First-principles data

HfTiVSe6 (space group P3m1) by DFT (LDA) → total magnetic moment per atom 0.12 μ_B/atom